{"formula": "surface-hydroxylated anatase TiO₂(001) (4.7 OH_t/nm²)", "case": "surface Ti atom (bonded to 6 O; 1.5 Å below the adsorbate-free surface's top heavy atom) beside intact adsorbed EtCOOH, at a coverage of 0.78/nm²", "xc": "r²SCAN+rVV10", "remark": "the real surface's full reconstruction is left out", "shortest bond length Ti-O [Å]": 1.71, "longest bond length Ti-O [Å]": 2.58}
{"formula": "reaction Cu(hfac)(cod)* → Cu(hfac)* + cod* on Al-terminated θ-CuAl2(001) precovered with 1.6 CH3CH(CH2)CH3 per nm²", "case": "1.83 nm² cell, cod: 1,5-cyclooctadiene, hfac: hexafluoroacetylacetonate", "xc": "r²SCAN+rVV10//rev-vdW-DF2", "remark": "the same calculation in rev-vdW-DF2 missed its lab check on clean surfaces' barriers; the layer has a lower arrangement that the search missed; the saddle has no imaginary mode on a rigid slab; the surface itself rearranges; the layer rearranges into a lower form than its reference; further bonds break past the saddle", "energy of the transition state relative to the gas-phase reactant [eV]": -2.39}
{"formula": "Cr/Si(100)-p(2×2) (single adatom, clean surface with buckled dimers)", "xc": "rev-vdW-DF2", "remark": "the same calculation in r2SCAN+rVV10 missed its lab check on metal adatoms; the adatom is metastable, as it's lower once it enters or rearranges the surface", "adsorption energy from the free atom (negative if bound) [eV]": -2.828}
{"formula": "ZrO₂ in the polar orthorhombic Pca2_1 phase", "case": "polar-phase (101) in-plane lattice, ε∥ = +2%, this phase in its lowest-energy epitaxial orientation", "xc": "PBEsol", "remark": "not checked against measurements", "theoretical band gap [eV]": 3.8}
{"formula": "bixbyite In2O3", "sg": "Ia-3", "case": "Ga on In's site, in its lowest form at each charge", "xc": "HSE06", "remark": "not checked against measurements", "relaxation volume (charge 0) [Å³]": -8.3, "slope of the formation energy with tensile biaxial strain in the (001) plane (charge 0) [meV/%]": 91, "slope of the formation energy with tensile strain under uniaxial stress along [110] (charge 0, minimum over orientations) [meV/%]": 22, "slope of the formation energy with tensile strain under uniaxial stress along [110] (charge 0, maximum over orientations) [meV/%]": 40}
{"formula": "wurtzite aluminium nitride", "case": "Ta_Al, net spin moment: 2 μB for charge 0, 3 μB for charge -1", "xc": "HSE06", "transition level above valence band (0/-1) [eV]": 5.22, "transition level below conduction band (0/-1) [eV]": 0.37}
{"formula": "individual Os atom on the (100) surface of Au", "xc": "r²SCAN+rVV10", "remark": "the adatom is metastable, as it's lower once it enters or rearranges the surface", "distance to the nearest Au atom (at its lowest site) [Å]": 2.59, "height above the clean surface's outermost atom (at its lowest site) [Å]": 1.10, "Bader charge (at its lowest site) [e]": 0.34, "magnitude of its Hirshfeld spin moment (at its lowest site) [μB]": 2.64}
{"formula": "cubic Y2O3", "sg": "Ia-3", "case": "Hf on Y's site next to interstitial H, charge -1, spin 1/2, on the Y site with 6 O at a mean 2.28 Å, about C1 symmetry, nucleus: Y with 6 O at 2.25 to 2.38 Å, 3.8 Å from the atom with the most spin", "xc": "HSE06", "net spin on the atom (in its Voronoi cell) [electrons]": 0.161, "net s spin on the atom (in its PAW sphere) [electrons]": 0.008, "net p spin on the atom (in its PAW sphere) [electrons]": 0.025, "net d spin on the atom (in its PAW sphere) [electrons]": 0.073, "net f spin on the atom (in its PAW sphere) [electrons]": 0.004}